First-principles data

Formula & Space group & Case & Theory & Remark & Result \\
\hline
HfMo$_6$Ta$_5$ & Immm, orthorhombic & - & PET-MAD-S 1.6 (machine-learned potential) & without LO-TO splitting & highest phonon wavenumber at q = 0 (without LO–TO splitting) 223 cm⁻¹ \\
Au$_3$CuIn$_2$Sn$_3$ & P3m1, trigonal & (11$\bar{2}$0) face, thickness t = 9.2 Å & N12 & - & E$_{vac}$ − E$_F$ 3.95 eV \\
MoV & Pm$\bar{3}$m, cubic & (110) face, thickness t = 8.6 Å & HISS+SOC & - & computed E$_g$ 0.00 eV \\
magnesium cyanamide & R$\bar{3}$m, rhombohedral & substitutional As impurity at the C site, site fraction 1/8 & HSE06 & - & computed largest E$_g$ near the Fermi energy 1.565 eV; computed HOMO-LUMO energy gap ΔE$_{HL}$ 1.565 eV; M$_{tot}$ per cell 1 μB; largest atomic spin magnetic moment 0.236 μB \\